Computed values

[r²SCAN+rVV10] Nb2AgS4 (P3m1): atomic volume = 19 Å3/atom
[r²SCAN] Pd4Sr2As3 (I-4m2): atomic volume = 21 Å3/atom
[r²SCAN] Pt2IrNi (R3m): atomic volume = 14 Å3/atom
[r²SCAN] AlPt6Co (P4/mmm): atomic volume = 15 Å3/atom